Computed values

We ran HISS+SOC on an Ag$_{2}$HgSiSe$_{3}$Te(010) slab (Cm) (t$_{film}$ = 12.5 Å) and found that its calculated direct gap E$_{g}$,dir is 1.915 eV. When SnGeSi$_{14}$ (F$\bar{4}$3m) is calculated with HSE06 hybrid DFT, the lattice constant a is 7.808 Å and the unit-cell parameter c is 11.04 Å.